Computed values

With rev-vdW-DF2, we obtain for the CNH₂/Co(0001) adsorption system a d_min(C–Co), adsorbate C to surface Co of 1.86 angstrom, a d(C–N) in the adsorbate of 1.35 angstrom and a d(N–H) in the adsorbate of 1.02 angstrom. Calculations on adsorbed CH₃NHCH on Al/Co-terminated CoAl(110) with rev-vdW-DF2 (remark: some starts fell apart, so it may be short-lived) yield a d_min(C–Co), adsorbate C to surface Co of 1.90 angstrom, a d_min(C–Al), adsorbate C to surface Al of 2.25 angstrom, a d_min(N–Co), adsorbate N to surface Co of 2.02 angstrom, a longest intra-adsorbate C-H bond length of 1.12 angstrom, a longest intra-adsorbate C-N bond length of 1.48 angstrom and a d(N–H) in the adsorbate of 1.03 angstrom. Calculations on adsorbed CF₂ on clean CoSi₂(111) with a Si–Co–Si triple layer as the outermost layer (not dissociated, surface concentration 0.91E14 cm-2) with r2SCAN+rVV10 (remark: at best metastable, as a reacted form is lower in r2SCAN+rVV10) yield a d_min(C_ads-Co_surf) of 1.97 angstrom, a d_min(C_ads-Si_surf) of 1.94 angstrom and a maximum adsorption-induced C–F bond length change of 0.044 angstrom.